Calculated properties

* cubic intermetallic Zr₁₅Ru (No. 221): SG4 volume 21.6 Å³ per atom
* Cd2GeSiN4 (I-42m), +1.5% biaxial strain in the (001) plane: PET-OMAD-S (machine-learned potential) volume 12.5 Å³ per atom